{"formula": "PtTa4C4Sn", "sg": "P3m1, no. 156", "case": "at 3 GPa", "xc": "GGA-PBEsol", "N(E) within ~0.2 eV of E_F [states/eV per atom]": 0.578}
{"formula": "HfTi3O8", "sg": "Cm, no. 8", "xc": "GGA-PBEsol", "m_e* [m0]": 0.68}